Simulation summary

crystal, symmetry, system, functional, maximum PF/τ at 300 K [×10¹⁰ W/(m K² s)], maximum PF/τ at 600 K [×10¹⁰ W/(m K² s)], maximum PF/τ at 900 K [×10¹⁰ W/(m K² s)]
Mg3Sn2O7, Cmc21, n-type conduction, r2SCAN+SOC, 2.3, 6.5, 12